LDA predicts that Mg2PtGaO6 (R3) has a formation energy of -2.01 eV/atom.